First-principles data

Task: estimate the PET-MAD-S 1.6 (machine-learned potential) result for HfZr3GaSi [#5].
Answer: polycrystalline shear wave velocity 2.939 km s⁻¹ and θD from elastic constants 357.8 K

Task: estimate the PET-MAD-S 1.6 (machine-learned potential) result for Hg6Zn3Cd3Se4Te8 [C2].
Answer: polycrystalline shear wave velocity 1.509 km s⁻¹ and θD from elastic constants 160.0 K

Q: What does DFT-HSE06 give for Na6TeSeH2 [#225]?
A: The polycrystalline shear wave velocity is 2.662 km s⁻¹ and the θD from elastic constants is 324.2 K.

Task: estimate the DFT-r2SCAN result for TaMoRh8 [#65].
Answer: polycrystalline shear wave velocity 3.267 km s⁻¹ and θD from elastic constants 446.9 K

Q: What does PET-OMAD-S (machine-learned potential) give for Cd2SnSe3S [#1]?
A: The polycrystalline shear wave velocity is 1.671 km s⁻¹ and the θD from elastic constants is 184.8 K.

Q: What does MACE-MPA-0 (machine-learned potential) give for Pd2Pt2Ni4SiGe3 [#6]?
A: The polycrystalline shear wave velocity is 1.704 km s⁻¹ and the θD from elastic constants is 240.5 K.

Task: estimate the EAM (force field) result for ZrTiAg8 [#12].
Answer: polycrystalline shear wave velocity 1.647 km s⁻¹ and θD from elastic constants 212.1 K

Q: What does PET-OMat-S (machine-learned potential) give for Zn4Hg4SeSTe6 [#8]?
A: The polycrystalline shear wave velocity is 1.585 km s⁻¹ and the θD from elastic constants is 168.0 K.

Task: estimate the PET-OMat-S (machine-learned potential) result for Nb4MnRuIr6 [#12].
Answer: polycrystalline shear wave velocity 2.845 km s⁻¹ and θD from elastic constants 380.7 K

Q: What does DFT-PBEsol give for CuI2Cl [#11]?
A: The polycrystalline shear wave velocity is 1.417 km s⁻¹ and the θD from elastic constants is 152.5 K.

Task: estimate the SevenNet-0+D3(BJ) (machine-learned potential) result for La2Sb4O8BrCl [#139].
Answer: polycrystalline shear wave velocity 2.099 km s⁻¹ and θD from elastic constants 273.5 K

Task: estimate the DFT-r2SCAN result for ZrTi2V6Mn3 [#71].
Answer: polycrystalline shear wave velocity 2.623 km s⁻¹ and θD from elastic constants 368.9 K

Q: What does PET-OMat-S (machine-learned potential) give for CsAgRuBrCl5 [#1]?
A: The polycrystalline shear wave velocity is 0.985 km s⁻¹ and the θD from elastic constants is 101.5 K.

Q: What does PET-OMAD-S (machine-learned potential) give for Hf5TiMo2C4N4 [C2]?
A: The polycrystalline shear wave velocity is 3.674 km s⁻¹ and the θD from elastic constants is 543.7 K.

Task: estimate the SevenNet-l3i5 (machine-learned potential) result for HfZrGe2O8 [#2].
Answer: polycrystalline shear wave velocity 3.870 km s⁻¹ and θD from elastic constants 572.5 K

Task: estimate the DFT-r2SCAN result for BeCdHg2Te4 [I-4].
Answer: polycrystalline shear wave velocity 1.647 km s⁻¹ and θD from elastic constants 173.5 K

Q: What does PET-OMat-S (machine-learned potential) give for Sc5Sb3PSe [Cm]?
A: The polycrystalline shear wave velocity is 2.852 km s⁻¹ and the θD from elastic constants is 330.9 K.

Q: What does PET-OMat-S (machine-learned potential) give for Cd2HgSSeTe [#5]?
A: The polycrystalline shear wave velocity is 1.562 km s⁻¹ and the θD from elastic constants is 166.6 K.

Task: estimate the vdW-DF2 result for Ca3PBr2Cl [#123].
Answer: polycrystalline shear wave velocity 2.991 km s⁻¹ and θD from elastic constants 319.1 K

Task: estimate the MACE-MPA-0 (machine-learned potential) result for Fe2Co2Pd4AsP3 [Fmm2].
Answer: polycrystalline shear wave velocity 2.625 km s⁻¹ and θD from elastic constants 373.6 K

Task: estimate the DFT-PBEsol result for MnCr3Pt12 [Im-3m].
Answer: polycrystalline shear wave velocity 2.389 km s⁻¹ and θD from elastic constants 327.3 K

Task: estimate the HISS result for GaAl3AsP2Bi [#8].
Answer: polycrystalline shear wave velocity 3.223 km s⁻¹ and θD from elastic constants 373.3 K

Q: What does PET-OMat-S (machine-learned potential) give for Sr2Te3Se3 [#8]?
A: The polycrystalline shear wave velocity is 1.256 km s⁻¹ and the θD from elastic constants is 136.2 K.

Task: estimate the MACE-MPA-0 (machine-learned potential) result for Ca3Cu6As3SbP2 [#157].
Answer: polycrystalline shear wave velocity 1.991 km s⁻¹ and θD from elastic constants 246.6 K

Q: What does SevenNet-0 (machine-learned potential) give for Rh6CuNiAl4 [#139]?
A: The polycrystalline shear wave velocity is 2.305 km s⁻¹ and the θD from elastic constants is 325.7 K.

Q: What does SevenNet-l3i5 (machine-learned potential) give for Mg4Pb4Te3SSe4 [#1]?
A: The polycrystalline shear wave velocity is 1.718 km s⁻¹ and the θD from elastic constants is 190.1 K.

Task: estimate the vdW-DF2 result for Ca3PBrCl2 [#123].
Answer: polycrystalline shear wave velocity 3.230 km s⁻¹ and θD from elastic constants 348.8 K

Q: What does DFT-PBEsol give for LuBiO4 [C2/c]?
A: The polycrystalline shear wave velocity is 2.413 km s⁻¹ and the θD from elastic constants is 345.8 K.

Task: estimate the MACE-MPA-0 (machine-learned potential) result for Ag4MnCoAl2S8 [C2].
Answer: polycrystalline shear wave velocity 1.774 km s⁻¹ and θD from elastic constants 215.2 K

Task: estimate the PET-OMat-S (machine-learned potential) result for Ba3Ni2RuIr3As6 [F222].
Answer: polycrystalline shear wave velocity 1.845 km s⁻¹ and θD from elastic constants 221.2 K

Q: What does PET-MAD-S 1.6 (machine-learned potential) give for Nb12Cu3Pb [Fm-3]?
A: The polycrystalline shear wave velocity is 1.898 km s⁻¹ and the θD from elastic constants is 246.4 K.

Q: What does MACE-MPA-0 (machine-learned potential) give for Sn3PbO8 [#6] (remark: doubtful: it relaxed to a cell whose proportions differ from the given one's by over 8%)?
A: The polycrystalline shear wave velocity is 2.318 km s⁻¹ and the θD from elastic constants is 324.1 K.